Calculated properties

## tetragonal ZrSiO₄ (space group I4₁/amd), nearest-neighbor P_Si–P_Si pair, most favourable atomic arrangement for each defect charge
DD-r2SCAN results
remark: not checked against measurements
relaxation volume (charge 0): 2.8 Å³
slope of the formation energy with tensile biaxial strain in the (001) plane (charge 0): -21 meV/%
slope of the formation energy with tensile strain under uniaxial stress along [100] (charge 0, minimum over orientations): -16 meV/%
slope of the formation energy with tensile strain under uniaxial stress along [100] (charge 0, maximum over orientations): -5 meV/%

## monoclinic ZrO2 (space group P21/c), Mg on Zr's site next to Nb on Zr's site, in its lowest form at each charge
r2SCAN results
remark: the pair may not be bound; not checked against measurements
relaxation volume (charge -3, Fermi level at the valence band top): 5.0 Å³
relaxation volume (charge -3, Fermi level at the conduction band bottom): 4.7 Å³

## alpha-Al₂O₃, nearest-neighbor Ca_Al–Hf_Al pair, most favourable atomic arrangement for each defect charge
DD-r2SCAN results
remark: not checked against measurements
relaxation volume (charge 0): 22.1 Å³
slope of the formation energy with tensile biaxial strain in the (001) plane (charge 0): -725 meV/%
slope of the formation energy with tensile strain under uniaxial stress along [100] (charge 0): -256 meV/%

## tetragonal GeO₂, Fe_Ge, most favourable atomic arrangement for each defect charge
DD-r2SCAN results
remark: not checked against measurements
relaxation volume (charge 0): -1.5 Å³